Computed values

* Hf3TaBi2As2 in P3m1: r2SCAN meta-GGA density 12.16 g/cm3, nearest-neighbor distance averaged over all atoms 2.712 angstrom, length of lattice vector a 3.938 angstrom, unit-cell parameter c 13.06 angstrom, Ta-site bond length averaged over the 3 nearest neighbours 2.575 angstrom
* BaCaScNbO6 in #146: r2SCAN meta-GGA density 5.114 g/cm3, nearest-neighbor distance averaged over all atoms 2.114 angstrom, length of lattice vector a 5.700 angstrom, unit-cell parameter c 14.24 angstrom, Ca-site bond length averaged over the 12 nearest neighbours 2.887 angstrom
* zirconium chloride ZrCl2 in #42: HSE06+D3 density 4.111 g/cm3, nearest-neighbor distance averaged over all atoms 2.584 angstrom, length of lattice vector a 3.375 angstrom, lattice constant b 13.30 angstrom, unit-cell parameter c 5.834 angstrom, Zr-site bond length averaged over the 6 nearest neighbours 2.585 angstrom
* BaCoO2H in #123: DFT (PBEsol) density 6.742 g/cm3, nearest-neighbor distance averaged over all atoms 2.068 angstrom, length of lattice vector a 3.873 angstrom, unit-cell parameter c 3.765 angstrom, Co-site bond length averaged over the 6 nearest neighbours 1.918 angstrom
* BaLaNiAsO6 in #8: DFT (PBEsol) density 7.074 g/cm3, nearest-neighbor distance averaged over all atoms 2.018 angstrom, length of lattice vector a 9.523 angstrom, lattice constant b 5.508 angstrom, unit-cell parameter c 5.558 angstrom, conventional unit-cell parameter β 125.5 degrees
* Ge3SSe3Te2 in #8: rev-vdW-DF2 density 5.565 g/cm3, nearest-neighbor distance averaged over all atoms 2.559 angstrom, length of lattice vector a 14.61 angstrom, lattice constant b 3.492 angstrom, unit-cell parameter c 9.002 angstrom, conventional unit-cell parameter β 105.3 degrees
* Co in Fm-3m: DFT (PBEsol) density 9.451 g/cm3, nearest-neighbor distance averaged over all atoms 2.447 angstrom, length of lattice vector a 3.460 angstrom, Co-site bond length averaged over the 12 nearest neighbours 2.447 angstrom [experimental value: density = 8.789 g/cm³ (α (cubic)), a = 3.545 Å (α, fcc, above 422 C)]
* C4H20Al4Cl2P2O6 in #2: HSE06+D3 density 1.601 g/cm3, nearest-neighbor distance averaged over all atoms 1.281 angstrom, length of lattice vector a 5.184 angstrom, lattice constant b 9.407 angstrom, unit-cell parameter c 9.504 angstrom, Al-site bond length averaged over the 2 nearest neighbours 1.775 angstrom
* Ba2PtCuZn6 in Fm-3m: r2SCAN meta-GGA density 6.830 g/cm3, nearest-neighbor distance averaged over all atoms 2.583 angstrom, length of lattice vector a 9.655 angstrom, Cu-site bond length averaged over the 6 nearest neighbours 2.362 angstrom
* magnesium zinc tin oxide Mg2ZnSn3O6 in #8: HSE06 hybrid DFT density 4.725 g/cm3, nearest-neighbor distance averaged over all atoms 2.051 angstrom, length of lattice vector a 14.16 angstrom, lattice constant b 5.382 angstrom, unit-cell parameter c 5.305 angstrom, conventional unit-cell parameter β 100.1 degrees
* Ba2CdPBi in #36: DFT (PBEsol) density 6.261 g/cm3, nearest-neighbor distance averaged over all atoms 2.998 angstrom, length of lattice vector a 4.698 angstrom, lattice constant b 18.59 angstrom, unit-cell parameter c 7.617 angstrom, average Ba-site bond length (first coordination sphere) 3.547 angstrom
* Rh2Cu4Al intermetallic in #12: DFT (PBEsol) density 9.305 g/cm3, nearest-neighbor distance averaged over all atoms 2.495 angstrom, length of lattice vector a 10.61 angstrom, lattice constant b 2.731 angstrom, unit-cell parameter c 6.377 angstrom, conventional unit-cell parameter β 109.9 degrees
* FeIrNiAl intermetallic in #47: DFT (PBEsol) density 11.16 g/cm3, nearest-neighbor distance averaged over all atoms 2.556 angstrom, length of lattice vector a 3.410 angstrom, lattice constant b 3.808 angstrom, unit-cell parameter c 3.822 angstrom, Fe-site bond length averaged over the 14 nearest neighbours 2.720 angstrom
* In2Ga3P5 in Cm: HSE06 hybrid DFT density 4.415 g/cm3, nearest-neighbor distance averaged over all atoms 2.401 angstrom, length of lattice vector a 13.18 angstrom, lattice constant b 3.974 angstrom, unit-cell parameter c 9.771 angstrom, conventional unit-cell parameter β 119.2 degrees
* MnAlB in Cmmm: r2SCAN meta-GGA density 4.722 g/cm3, nearest-neighbor distance averaged over all atoms 2.050 angstrom, length of lattice vector a 2.799 angstrom, unit-cell parameter c 2.796 angstrom, Al-site bond length averaged over the 10 nearest neighbours 2.663 angstrom
* PdAu6Al intermetallic in #139: r2SCAN meta-GGA density 16.29 g/cm3, nearest-neighbor distance averaged over all atoms 2.813 angstrom, length of lattice vector a 4.016 angstrom, unit-cell parameter c 16.63 angstrom, Al-site bond length averaged over the 12 nearest neighbours 2.815 angstrom